Calculated properties

In$_4$SbAs$_3$ [No. 215] was studied in r²SCAN+rVV10, Reuss's bound at 300 K, where its Reuss bulk modulus at 300 K by r2SCAN equals 54.6 GPa. chalcopyrite CdSiAs2 [I-42d] was studied in r²SCAN, Reuss's bound at 300 K, where its Reuss bulk modulus at 300 K by r2SCAN equals 66.3 GPa. Al$_3$BS$_6$ [No. 173] was studied in r²SCAN, Reuss's bound at 300 K, where its Reuss bulk modulus at 300 K by r2SCAN equals 31.7 GPa. Within r²SCAN, Reuss's bound at 300 K, Sc$_3$Ni$_2$Os$_4$ [No. 141] is found to have a Reuss bulk modulus at 300 K by r2SCAN of 203.6 GPa. ScSbO$_4$ [No. 65] was studied in r²SCAN, Reuss's bound at 300 K, where its Reuss bulk modulus at 300 K by r2SCAN equals 179.5 GPa. Within r²SCAN, Reuss's bound at 300 K, hafnium germanate (HfGeO$_4$) [No. 141] is found to have a Reuss bulk modulus at 300 K by r2SCAN of 213.7 GPa. As measured, HfGeO4 (I41/a) has a bulk modulus of 242 GPa. Within r²SCAN, Reuss's bound at 300 K, Ni$_3$Sb [No. 221] is found to have a Reuss bulk modulus at 300 K by r2SCAN of 174.1 GPa.